DFT results

formula; symmetry; system; functional; remark; result
orthorhombic Sr2ZrTiO6; Amm2; starting from the monoclinic Cm structure; AM05+U; -; ΔE relative to Amm2 0.00 meV/atom
monoclinic NbNiGe2Si2; C2; -; DFT (PBEsol); -; "d_min(Ge–first shell) 2.546 angstrom; longest Ge–neighbour distance in the first coordination sphere 2.849 angstrom"
trigonal CdZrCSe; P3m1; -; DFT (PBE); -; "cell length a 4.024 angstrom; cell length c 6.589 angstrom; ρ_calc 5.295 g/cc; mean nearest-neighbour distance 2.229 angstrom; d_min(Cd–first shell) 2.346 angstrom; longest Cd–neighbour distance in the first coordination sphere 2.346 angstrom"
ZrVSe3Te; -; two-dimensional (2D) nanosheet; DFT (PBEsol); doubtful; work function Φ 5.04 eV
1T-tin diselenide; -; uniaxial strain ε = -1.5% along [1-100]; PBE+D3(BJ); without LO-TO splitting; maximum zone-center phonon frequency (no LO-TO splitting) 244 cm⁻¹
monoclinic ordered In0.75Ga0.25S; Cm; in the unit cell of In3GaSe4; PBE+D3; -; electron band mass 0.14 m0
K4BiPCl12; R-3m; -; PW91; -; directionally averaged hole effective mass (harmonic mean) 2.025 m0
cubic zirconium diselenide (ZrSe2); Fm-3m; -; DFT-LDA; -; "DOS within ~0.2 eV of EF 0.713 states/eV per atom; avg. Fermi velocity vF 2.833 10⁵ m/s"